[r2SCAN] orthorhombic As1 Ga2 Ta5 in Fmmm: interband ε2 (3 eV) = 17, interband ε2 (5 eV) = 11
[r2SCAN] monoclinic Cs1 Hg1 Na3 in P21/m: states at Fermi level with spin-orbit coupling = 0.44 per eV per atom